## Sn3PtS8 [R-3m], neutral Pt-on-S antisite defect (next to 3 Sn), 24-atom cell, chemical potentials of the pure elements
r2SCAN+rVV10 results
remark: doubtful: it includes the strain energy of another functional's geometry
formation energy: 1.59 eV

## SrInClBr2(010) slab [P21/m], slab thickness = 14.1 Å
HSE06 results
computed band gap: 4.06 eV

## Pd3ZnIn2(101) slab [P4/mmm], slab thickness = 12.0 Å
HSE06 results
remark: doubtful: it includes the strain energy of another functional's geometry
surface energy: 1.31 J/m2

## TiNb4Mo5(101) slab [P4/mmm], slab thickness = 12.5 Å
r2SCAN+SOC results
computed band gap: 0.00 eV

## YAg3Pd8Bi4 [I4/mmm]
PET-MAD-S 1.6 (machine-learned potential) results
remark: doubtful: it relaxed to a cell whose proportions differ from the given one's by over 8%
transverse speed of sound in a polycrystal: 1.319 km/s
elastic Debye temperature: 166.5 K

## InGa3TeS3 [P3m1], Zn-for-Ga substitution (site 1 of 3), site fraction 1/12
rVV10 results
remark: doubtful
net spin moment of the cell: 0.306 μB
largest spin moment on one atom: 0.028 μB

## Ca2Zn3Al(010) slab [Cm], slab thickness = 6.7 Å
r2SCAN results
density of states within about 0.2 eV of the Fermi level: 0.573 states/eV per atom

## Ac3La [Pm-3m]
r2SCAN results
transverse speed of sound in a polycrystal: 1.111 km/s
elastic Debye temperature: 105.0 K

## Sr6Zn5Al [Cmmm]
HSE06 results
density of states within about 0.4 eV of the Fermi level: 0.584 states/eV per atom

## Co2PtNi2 [R-3m], (10-11) surface, 4.4 Å film
PBEsol results
net magnetic moment: 1.12 μB/atom

## TiNb2Mo(110) slab [Fm-3m], slab thickness = 4.5 Å
r2SCAN results
mean distance to the nearest neighbour: 2.602 Å
distance between the film's outermost nuclei: 2.254 Å
shortest distance between two atoms: 2.561 Å

## HfAu4Ga, (100) surface slab, approximately 7 Å in thickness, {110}-oriented with respect to the parent tetragonal axes
PBEsol results
lattice constant a: 4.892 Å
lattice constant b: 8.654 Å
mean distance to the nearest neighbour: 2.806 Å
height between the outermost atoms: 4.983 Å

## In5AlP3Sb3 [Cm], Bi substituting for Sb (next to 4 In), 1 in 9
PBEsol results
substitution energy: 0.41 eV

## Sc3As2Se [Immm]
PET-OMat-S (machine-learned potential) results
shear modulus (Hill average): 52.61 GPa
Young's modulus (Hill average): 130.5 GPa
Poisson's ratio (Hill average): 0.240
longitudinal speed of sound in a polycrystal: 5.616 km/s
transverse speed of sound in a polycrystal: 3.285 km/s
elastic Debye temperature: 395.3 K

## KNaMg2Bi2 [P4mm], As-for-Bi substitution (site 1 of 2), site fraction 1/8
r2SCAN results
computed widest gap near the Fermi level: 0.705 eV
computed gap between filled and empty levels: 0.705 eV

## TaWS2Se2 [Cm], atomically thin sheet, 2-layer slab
optB88-vdW results
density of states within about 0.2 eV of the Fermi level: 0.485 states/eV per atom

## Pd2Ge [P31m], Cu-for-Pd substitution (11-fold site), site fraction 1/18
r2SCAN+D3(BJ)-ATM results
density of states within about 0.4 eV of the Fermi level: 0.194 states/eV per atom

## Sr2Pd4ZnP3 [P-4m2], Cd-for-Pd substitution (site 1 of 3), site fraction 1/16
vdW-DF3-opt1 results
substitution energy: 0.88 eV

## CaMg3Al8 [P3m1], neutral Al monovacancy (site 3 of 4), 36-atom cell, chemical potentials of the pure elements
PBEsol+D3(BJ) results
remark: doubtful: it includes the strain energy of another functional's geometry
formation energy: 1.06 eV

## FePt3 [P4/mmm], Ir-for-Pt substitution (site 2 of 2), site fraction 1/24
PBEsol results
density of states within about 0.4 eV of the Fermi level: 0.945 states/eV per atom
spin polarisation near the Fermi level: -2.35 %
net spin moment of the cell: 0.120 μB
largest spin moment on one atom: 3.289 μB

## Ta4AuSiC2 [P-6m2], Cd-for-Au substitution, site fraction 1/4
r2SCAN+SOC results
density of states within about 0.4 eV of the Fermi level: 0.395 states/eV per atom

## IrRhIn2(110) slab [Fm-3m], slab thickness = 9.1 Å
PBEsol results
surface energy: 1.28 J/m2

## Li4Si2Se3S3 [P1]
PBEsol results
hole mass (harmonic mean over directions): 0.893 m_e
shear modulus (Hill average): 13.23 GPa
Young's modulus (Hill average): 35.26 GPa
highest zone-centre vibration of the computed cell: 552.1 cm⁻¹
energy of mixing from Li2SiS3 and Li2SiSe3 in the Cmc21 structure: 5.079 meV/atom
Poisson's ratio (Hill average): 0.333

## MgV2Cl6 [C2/m], atomically thin sheet, 1-layer slab
HSE12 results
remark: not the ground state; doubtful
hole mass (harmonic mean over directions): 4.608 m_e

## BaTiO3 [P21/m], Cs-for-Ba substitution, site fraction 1/6
r2SCAN+D3(BJ)-ATM results
net spin moment of the cell: 1 μB
largest spin moment on one atom: 0.466 μB

## CrNbCN [R3m], Mo-for-Nb substitution, site fraction 1/7
r2SCAN results
remark: doubtful
substitution energy: 1.63 eV

## Mo2IrCo(110) slab [P4/mmm], slab thickness = 7.6 Å
LDA results
work function: 4.87 eV

## ZrSnS2Se2 [C2/m]
HSE06+D3(BJ) results
computed widest gap near the Fermi level: 0.316 eV
computed gap between filled and empty levels: 0.316 eV

## orthorhombic MnNiGe [Pnma], (010) surface, 7.3 Å film
LDA results
spin polarisation near the Fermi level: -18.30 %
largest spin moment on one atom: 4.148 μB

## YTi2Ru3 [P4/mmm], (110) surface, 4.4 Å film
r2SCAN results
surface energy: 2.05 J/m2

## HfZr3N4 [P-6m2], neutral Zr vacancy (site 1 of 2), 32-atom cell, from the pure elements
PET-OMat-S (machine-learned potential) results
formation energy: 4.07 eV

## MgCd3SeTe3 [Pm]
PBEsol results
remark: doubtful
static dielectric constant: 11.0